ωB97X-D3(BJ) predicts that gaseous ReO2⁺ (triplet, cation of: rhenium dioxide) (remark: a ground state's spin is unsure) has a vibrational zero-point energy of 0.158 eV.

ωB97X-D3(BJ) gives gaseous Zr(MeCp)Me⁻ (quartet, anion of: methyl(methylcyclopentadienyl)zirconium) (remark: a ground state's spin is unsure) a vibrational zero-point energy of 3.879 eV.

ωB97X-D3(BJ) predicts that gaseous GeH(vinyl)⁻ (doublet, anion of: hydrido(vinyl)germanium) has a vibrational zero-point energy of 1.269 eV, a minimum harmonic frequency ω_min of 271 cm^-1 and a highest harmonic frequency ω_max of 3169 cm^-1.

ωB97X-D3(BJ) gives gaseous ZrCl3I⁻ (doublet, anion of: trichloroiodozirconium) a vibrational zero-point energy of 0.100 eV, a minimum harmonic frequency ω_min of 42 cm^-1 and a highest harmonic frequency ω_max of 361 cm^-1.

ωB97X-D3(BJ) predicts that gaseous Nb(SH) (name: (sulfanyl)niobium) has a vibrational zero-point energy of 0.224 eV.

ωB97X-D3(BJ) predicts that gaseous Pt(CO)3(NH3) (name: amminetricarbonylplatinum) has a vibrational zero-point energy of 1.655 eV.

ωB97X-D3(BJ) gives gaseous NbCl5(PH3)⁻ (doublet, anion of: pentachloro(phosphine)niobium) a vibrational zero-point energy of 0.924 eV.

ωB97X-D3(BJ) gives gaseous B(OEt)⁻ (doublet, in loosely held pieces, anion of: ethoxoboron) a vibrational zero-point energy of 1.749 eV.

ωB97X-D3(BJ) gives gaseous ZrH2Cl2⁻ (doublet, anion of: dichlorodihydridozirconium) a vibrational zero-point energy of 0.327 eV, a minimum harmonic frequency ω_min of 68 cm^-1 and a highest harmonic frequency ω_max of 1544 cm^-1.

ωB97X-D3(BJ) gives gaseous GeBrI3⁺ (doublet, rearranged, cation of: bromotriiodogermane) a vibrational zero-point energy of 0.093 eV, a minimum harmonic frequency ω_min of 51 cm^-1 and a highest harmonic frequency ω_max of 375 cm^-1.

ωB97X-D3(BJ) gives gaseous Re(O)H⁺ (doublet, cation of: hydridooxorhenium) (remark: a ground state's spin is unsure) a vibrational zero-point energy of 0.257 eV.

ωB97X-D3(BJ) gives gaseous SnCl4(NCMe)⁻ (doublet, in loosely held pieces, anion of: (acetonitrile)tetrachlorotin) a vibrational zero-point energy of 1.363 eV.

ωB97X-D3(BJ) predicts that gaseous GaMeI2⁻ (doublet, anion of: diiodo(methyl)gallium) has a vibrational zero-point energy of 0.999 eV, a minimum harmonic frequency ω_min of 52 cm^-1 and a highest harmonic frequency ω_max of 3134 cm^-1.

ωB97X-D3(BJ) predicts that gaseous GaCl3(OMe2) (name: trichloro(dimethyl ether)gallium) has a vibrational zero-point energy of 2.371 eV.

ωB97X-D3(BJ) predicts that gaseous As(OH) (name: hydroxoarsenic) has a vibrational zero-point energy of 0.338 eV.

ωB97X-D3(BJ) gives gaseous LaO⁺ (singlet, cation of: lanthanum monoxide) a vibrational zero-point energy of 0.056 eV and a harmonic frequency ωe of 904 cm^-1.